Simulation summary

HSE06-D3(BJ)//r²SCAN+rVV10 gives the reaction SnH4(g) + H* → SnH3* + H2(g) (exchange with a surface group; the molecule's Sn atom gives one of its own H atoms to the leaving group, and takes the surface's) at a surface Si atom at a step's edge on H-covered Si(001)-2×1 with unrebonded SB steps (4.73 nm² cell) (remark: not checked against measurements) an activation barrier (from the adsorbed state) of 2.09 eV, a transition-state energy (relative to the separated reactants) of 1.74 eV, a reverse barrier (from the adsorbed products) of 2.31 eV and an overall barrier (largest rise from any state to a later one, desorption included) of 2.09 eV.

ωB97M-V//r²SCAN+rVV10 predicts that the reaction H(g) + Cl* → HCl(g) (abstraction by a radical) at a surface Si atom on 3C-SiC(001)-2×1, otherwise covered with H (a neighbouring Si bears H, 1.52 nm² cell) (remark: r2SCAN+rVV10 missed its lab check on barriers) has an activation barrier (from the adsorbed state) of 0.70 eV, a transition-state energy (relative to the separated reactants) of 0.72 eV, a reverse barrier (from the adsorbed products) of 0.77 eV and an overall barrier (largest rise from any state to a later one, desorption included) of 0.72 eV.

HSE06-D3(BJ)//r²SCAN+rVV10 predicts that the etch step (*O)3Si(CH3) + HF(g) + HF(g) → (*O)3SiF + CH4(g) + HF(g) (HF replacing CH3, with a second HF as the proton's relay) on α-cristobalite SiO₂(101) with 4.9 Si-CH₃ per nm² (1.63 nm² cell) (remark: r2SCAN+rVV10 missed its lab check on barriers) has an activation barrier (from the adsorbed state) of 2.37 eV, a transition-state energy (relative to the separated reactants) of 1.51 eV and a reverse barrier (from the adsorbed products) of 3.40 eV.

HSE06-D3(BJ)//r²SCAN+rVV10 with a ωB97M-V cluster correction gives the etch step (*Ge)SiH2Cl + H2O(g) → *GeH + SiH2Cl(OH)(g) (H2O breaking the last Si-Ge back bond) on Ge(111), with one H on each top Ge atom (1.25 nm² cell) (remark: r2SCAN+rVV10 missed its lab check on barriers) an activation barrier (from the adsorbed state) of 1.26 eV, a transition-state energy (relative to the separated reactants) of 1.08 eV, a reverse barrier (from the adsorbed products) of 1.87 eV and an overall barrier (largest rise from any state to a later one, desorption included) of 1.26 eV.